Hg2TeI in Cmcm by r2SCAN+D3 -> theoretical density 7.61 g/cm3, formation energy ΔEcp relative to the most competing phases 51 meV/atom
Nb2Tc in I4/mmm by DFT-r2SCAN -> theoretical density 9.41 g/cm3, formation energy ΔEcp relative to the most competing phases -11 meV/atom, crystal binding energy relative to isolated atoms 6.69 eV per atom, density of states at the Fermi level 0.41 per eV per atom
monoclinic erbium oxyhydroxide by DFT-r2SCAN -> theoretical density 7.85 g/cm3, formation energy ΔEcp relative to the most competing phases -27 meV/atom
SrLaAlO4 (SLAO) in I4mm by DFT-r2SCAN -> theoretical density 5.94 g/cm3, formation energy ΔEcp relative to the most competing phases -10 meV/atom, crystal binding energy relative to isolated atoms 6.40 eV per atom [measured: SrLaAlO4 (tetragonal, I4/mmm): density = 5.93 g/cm³]
MnO (manganese(II) oxide) in Pbca by DFT-r2SCAN -> theoretical density 4.38 g/cm3, formation energy ΔEcp relative to the most competing phases 35 meV/atom, crystal binding energy relative to isolated atoms 4.90 eV per atom [measured: MnO (Fm-3m): cohesive energy = 4.75 eV per atom (six-coordinate structure); MnO (manganosite, Fm-3m): density = 5.4 g/cm³]
Fr2LiCeF6 in Fm-3m by r2SCAN+U -> theoretical density 6.30 g/cm3, formation energy ΔEcp relative to the most competing phases 42 meV/atom
Ca4Fe6O13 in I-43m by r2SCAN+U -> theoretical density 3.13 g/cm3, formation energy ΔEcp relative to the most competing phases 96 meV/atom
TeTiZr in P4/nmm by r2SCAN+rVV10 -> theoretical density 6.37 g/cm3, crystal binding energy relative to isolated atoms 5.10 eV per atom, density of states at the Fermi level 0.48 per eV per atom
CrMnO4Rb2 in I-4 by DFT-PBE -> theoretical density 4.06 g/cm3, formation energy ΔEcp relative to the most competing phases 95 meV/atom, crystal binding energy relative to isolated atoms 4.45 eV per atom
ilmenite-type magnesium metastannate by r2SCAN+rVV10 -> theoretical density 5.67 g/cm3, formation energy ΔEcp relative to the most competing phases 5 meV/atom, crystal binding energy relative to isolated atoms 5.14 eV per atom
As2Pa in P4/nmm by DFT-PBEsol -> theoretical density 10.01 g/cm3, density of states at the Fermi level 0.59 per eV per atom
BaBr4Cs2 in Cc by r2SCAN+rVV10 -> theoretical density 4.46 g/cm3, formation energy ΔEcp relative to the most competing phases 16 meV/atom, crystal binding energy relative to isolated atoms 3.65 eV per atom [measured: BaBr4Cs2 (phase not stated): density = 4.4 g/cm³ (Eu-doped)]